First-principles data

formula  space group  theory  mean atomic volume [Å3/atom]
Ag2CuIn2  I4/mmm, tetragonal  vdW-DF3-opt1  18.6